Simulation summary

| Crystal | Symmetry | System | Method | Density of states within about 0.2 eV of the Fermi energy [states/eV per atom] | Drude ħω_p (rms average over x, y and z) [eV] | ħω_p,ab [eV] | Intraband plasma energy for polarisation parallel to the c axis [eV] | Directionally averaged resistivity–mean free path product [10⁻¹⁶ Ω m²] | in-plane ρλ product [10⁻¹⁶ Ω m²] |
|---|---|---|---|---|---|---|---|---|---|
| hexagonal GaCd | P$\bar{6}$m2 | keeping the MgGa lattice | WC | 0.393 | 10.38 | 10.24 | 10.65 | 6.623 | 6.763 |